Computed values

adsorbate-free Ru(0001) surface, ordered monolayer of the phosphonic acid C18H39O3P (R-PO(OH)2 → RPO3* + H2, R = octadecyl), 3.97 × 10¹⁴ molecules/cm², 1 per cell by optB88-vdW on rev-vdW-DF2 geometries (remark: not checked against measurements) -> reaction energy per molecule relative to the uncoated surface and gas-phase molecules (negative = favorable) -4.10 eV
Hf(NEtMe)4 adsorbed on hydroxylated monoclinic HfO2(-111), with 2.3 terminal OH, 2.3 bridging OH and 2.3 H2O per nm², coverage 0.76 per nm², reacted: HfC12H33N4 (with H from the surface, on Hf and O) by ωB97M-V//r²SCAN+rVV10 (remark: not checked against measurements; other products may be lower) -> energy of reactive adsorption from the gas phase, negative for exothermic adsorption -2.97 eV
amorphous Ga2O3, Ga atom (bonded to 4 O; 3.24 Å from the defect) at an O vacancy holding one H (charge +1; as H on metal; the missing O was bonded to 3 Ga; nearest metals Ga at 1.9 Å, Ga at 2.2 Å, Ga at 2.2 Å, Ga at 3.2 Å and Ga at 3.4 Å) by LAK on r²SCAN geometries (remark: such values missed their lab check; a learned potential made the glass; the sign means little, as η is near 1) -> gallium-71 quadrupolar coupling C_Q -3.8 MHz
hydroxylated α-Al<sub>2</sub>O<sub>3</sub>(0001) with 15.3 bridging OH per nm², reaction O-H* + Al(acac)3 → O-Al(acac)2* + Hacac (first ligand exchange), lateral cell size 1.37 nm² by RPBE//r²SCAN+rVV10 (remark: r2SCAN+rVV10 missed its lab check on barriers; a higher saddle may lie on the way; other bonds change too) -> overall barrier height including desorption, max(E<sub>j</sub> − E<sub>i</sub>) over all states i and later states j 2.87 eV
2H-tungsten disulphide (No. 194), vacant W site (Vac<sub>W</sub>), spin magnetic moments of 0 and 1 μB in charge states 0 and -1, respectively by DFT (r2SCAN) (remark: such values missed their lab check) -> photoluminescence linewidth at 0 K for recombination of a conduction-band electron with the defect in charge state 0 0.07 eV
gas-phase dissociation TeMePh → TePh + CH3 by B2GP-PLYP-D3(BJ)//ωB97X-D3(BJ) (remark: not checked against measurements) -> D_0 2.12 eV
a-SiO<sub>2</sub> with 4.1 surface OH sites per nm², band of the Mo-O stretch of O bonded to Mo (one mode per cell) at the reacting site before the step O-H* + O-MoOCl3* → (O)2MoOCl2* + HCl (earlier: MoOCl4 binds at O-H and loses Cl as HCl), A<sub>cell</sub> = 1.5 nm² by rev-vdW-DF2 (remark: one small patch, and a learned potential made the glass) -> avg. bond length (stretching bonds) 1.669 Å
the gas-phase ion-pair formation e⁻ + MnEt(CO)5 → Mn(CO)5⁻ + C2H5⁺ + e⁻ by B2GP-PLYP-D3(BJ)//ωB97X-D3(BJ) (remark: not checked against measurements; the double hybrid and the other functionals disagree) -> thermochemical threshold E<sub>th</sub>(0 K) 5.95 eV